First-principles data

With r2SCAN+rVV10, we obtain for antipolar orthorhombic Pbca Hf₀.₅Zr₀.₅O₂ with a lithium cation fraction of 6.25% and a compensating oxygen-vacancy concentration of 4.69% of O sites (zero external stress, random alloy modelled by one Hf₁₅Zr₁₅Li₂O₆₁ SQS) an average Bader charge of Li of 0.91 e, an average Bader charge of Hf of 2.72 e, an average Bader charge of Zr of 2.68 e and an average Bader charge of O of -1.36 e.